ordered Sn3Te0.5Se1.5 in #38
functional: LDA
electronic density of states near the Fermi level (within about 0.2 eV): 0.383 states/eV per atom